r2SCAN+rVV10 predicts that SiH₃(NiPr₂) adsorbed on the hydroxylated bixbyite Y₂O₃ (111) surface (3.1 bridging OH nm⁻²) (molecularly adsorbed at 0.52 per nm²) has a d_min(H_ads-Y_surf) of 2.30 angstrom, a d_min(Si_ads-O_surf) of 1.71 angstrom, a largest Si-H bond length change upon adsorption of 0.088 angstrom and a largest Si-N bond length change upon adsorption of 0.034 angstrom.